| formula | space group | case | functional | remark | result |
|---|---|---|---|---|---|
| monoclinic CuSn₂As₃ | Cc | shear strain of +1.5% between the [100] and [010] directions | r²SCAN | - | average nearest-neighbor distance 2.458 Å; shortest As nearest-neighbour distance 2.363 Å; maximum distance from As to its first-shell neighbors 2.669 Å |
| Sr2CuSeO6 | I4/m | on the lattice of Sr2CuTeO6 | r²SCAN | - | average nearest-neighbor distance 2.023 Å; average nearest-neighbor distance at the 6-coordinate Se site 1.849 Å |
| monoclinic C₃H₃BrN₂O₃ | P2₁/m | (001) biaxial strain, ε_∥ = +1%, ε_⊥ = 0 | HSE06+D3 | - | average nearest-neighbor distance 1.270 Å; shortest N nearest-neighbour distance 1.221 Å; maximum distance from N to its first-shell neighbors 1.378 Å |
| orthorhombic Fe₂Pd₃ | Cmcm | up-up-down-down spin configuration | PBEsol | - | average nearest-neighbor distance 2.628 Å |
| monoclinic scandium tantalate | P2₁ | shear strain of +4.5% between the [100] and [010] directions | r²SCAN | - | average nearest-neighbor distance 2.012 Å; shortest O nearest-neighbour distance 1.924 Å; maximum distance from O to its first-shell neighbors 2.344 Å |
| rhombohedral Ba₄AgAu₂Bi | R-3m | constrained to the Ca₄AgAu₂Bi lattice | r²SCAN | - | average nearest-neighbor distance 3.151 Å; average nearest-neighbor distance at the 14-coordinate Ba site 3.485 Å |
| monoclinic HfTi₂PtSe₈ | P2/m | shear strain of +1.2% between the [100] and [010] directions | r2SCAN+rVV10 | - | average nearest-neighbor distance 2.559 Å; shortest Hf nearest-neighbour distance 2.628 Å; maximum distance from Hf to its first-shell neighbors 2.651 Å |
| In2B2Al3P7 | R3m | on the lattice of In2B2Al3As7 | r²SCAN | - | average nearest-neighbor distance 2.311 Å; mean distance between the P site and its first-shell neighbors 2.412 Å |
| tetragonal CrAu₂Ni | I-4m2 | -3.6% axial strain along [110] at fixed cross-section | PBEsol | - | average nearest-neighbor distance 2.607 Å; shortest Au nearest-neighbour distance 2.607 Å; maximum distance from Au to its first-shell neighbors 2.725 Å |
| trigonal Mg₂ScAs₂ | P-3m1 | (10-10) biaxial strain, ε_∥ = -3%, ε_⊥ = 0 | r2SCAN+D3(BJ) | - | average nearest-neighbor distance 2.580 Å; shortest Mg nearest-neighbour distance 2.524 Å; maximum distance from Mg to its first-shell neighbors 2.650 Å |
| InSO3H | P-1 | on the lattice of InSeO3H | r²SCAN | - | average nearest-neighbor distance 1.649 Å; average nearest-neighbor distance at the 3-coordinate S site 1.553 Å |
| rhombohedral KTiTe₂ | R3m | constrained to the KZrTe₂ lattice | r²SCAN | - | average nearest-neighbor distance 3.047 Å; average nearest-neighbor distance at the 6-coordinate Ti site 2.881 Å |
| monoclinic potassium tetrachloroplumbate(II) | C2/m | (001) biaxial strain, ε_∥ = +1.6%, ε_⊥ = 0 | HSE06 | - | average nearest-neighbor distance 3.002 Å; shortest Cl nearest-neighbour distance 2.844 Å; maximum distance from Cl to its first-shell neighbors 3.330 Å |
| orthorhombic TlNbF₈ | Amm2 | constrained to the ScNbF₈ lattice | PBEsol | - | average nearest-neighbor distance 1.969 Å; average nearest-neighbor distance at the 6-coordinate Tl site 2.157 Å |
| orthorhombic Hf₂ZrNi₄Si₄ | Immm | +2% axial strain along [001] at fixed cross-section | r²SCAN | - | average nearest-neighbor distance 2.466 Å; shortest Ni nearest-neighbour distance 2.351 Å; maximum distance from Ni to its first-shell neighbors 2.823 Å |
| orthorhombic SnPtS₂Te₂ | Imm2 | +2% axial strain along [010] at fixed cross-section | r²SCAN | - | average nearest-neighbor distance 2.563 Å; shortest Sn nearest-neighbour distance 2.606 Å; maximum distance from Sn to its first-shell neighbors 2.939 Å |
| cubic Cr₆SnPb | Pm-3 | constrained to the Mo₆SnPb lattice | r²SCAN | doubtful: a control may not isolate what it is meant to, or may not be quite as described | average nearest-neighbor distance 2.034 Å; average nearest-neighbor distance at the 14-coordinate Cr site 3.017 Å |
| tetragonal Sc₅Ir₄Ga | P4/mmm | constrained to the Sc₅Co₄Ga lattice | r²SCAN | - | average nearest-neighbor distance 2.752 Å; average nearest-neighbor distance at the 8-coordinate Ir site 2.756 Å |
| cubic Mg₂Pd₆B | Fm-3m | +3% axial strain along [110] at fixed cross-section | r²SCAN | - | average nearest-neighbor distance 2.253 Å; shortest Mg nearest-neighbour distance 2.850 Å; maximum distance from Mg to its first-shell neighbors 2.936 Å |
| orthorhombic SnGe₃Si₆ | Imm2 | shear strain of +1.5% between the [001] and [010] directions | HSE06 | - | average nearest-neighbor distance 2.402 Å; shortest Ge nearest-neighbour distance 2.395 Å; maximum distance from Ge to its first-shell neighbors 2.584 Å |
| orthorhombic In₂Ga₃P₅ | Imm2 | (100) biaxial strain, ε_∥ = +1.6%, ε_⊥ = 0 | HSE06 | - | average nearest-neighbor distance 2.427 Å; shortest Ga nearest-neighbour distance 2.393 Å; maximum distance from Ga to its first-shell neighbors 2.430 Å |
| orthorhombic FeNi₇B₄ | Cmm2 | shear strain of +1.5% between the [001] and [010] directions | PBEsol | - | average nearest-neighbor distance 2.105 Å; shortest Ni nearest-neighbour distance 2.096 Å; maximum distance from Ni to its first-shell neighbors 2.690 Å |
| monoclinic Ge₄SSe₂Te | Pm | shear strain of +1.5% between the [010] and [100] directions | rev-vdW-DF2 | - | average nearest-neighbor distance 2.555 Å; shortest S nearest-neighbour distance 2.421 Å; maximum distance from S to its first-shell neighbors 2.532 Å |
| Sc4ZrNi5 | P4/mmm | +4.5% shear strain between [001] and [100] | r²SCAN | - | average nearest-neighbor distance 2.684 Å; shortest Zr nearest-neighbour distance 2.667 Å; maximum distance from Zr to its first-shell neighbors 2.740 Å |